Calculated properties

crystal, space group, system, method, result
Hf3Se2, -, "neutral Hf vacancy (10-fold site) in a sheet, 20-atom cell", LDA, work function 4.49 eV
YbHg2, -, "(11-20)-oriented film, about 10 Å thick, with Mg for the outermost Hg", PBEsol, mean distance to the nearest neighbour 2.943 Å; height between the outermost atoms 7.685 Å; distance from a replaced site to the nearest atom of the rest of the film 2.841 Å
Pt2CuIn, P4/mmm, -, PET-OMat-S (machine-learned potential), volume 15.8 Å³ per atom
ZrTiC, #12, -, r²SCAN, energy of formation -0.75 eV per atom